compound & space group & method & result \\
\hline
MgAl2Te4 & R-3m, #166 & r²SCAN+rVV10 & magnetization M 0.00 Bohr magnetons per atom \\
Li3LuN2 & Ia-3, #206 & r2SCAN & formation enthalpy -1.00 eV per atom \\